Computed values

| Formula | Case | Functional | Remark | ΔE_uptake of the ligand [eV] |
|---|---|---|---|---|
| chlorinated monoclinic HfO2(-111), with 9.2 Cl per nm² | reaction Hf(SCH3)* + Cl* + CH3SH(g) → Hf(SCH3)2* + HCl(g) at a top Hf atom (originally bonded to 4 O and 3 Cl), 1.31 nm² cell | HSE06-D3(BJ)//r2SCAN+rVV10 | not checked against measurements; includes the strain of a crowded layer; may include a rearrangement of the surface | 0.15 |
| amorphous HfF4 | reaction Hf* + F* + SiI4(g) → HfI* + SiFI3(g) at a top Hf atom (originally bonded to 6 F), 1.39 nm² cell | HSE06-D3(BJ)//r2SCAN+rVV10 | not checked against measurements; one site of one small amorphous model | -0.23 |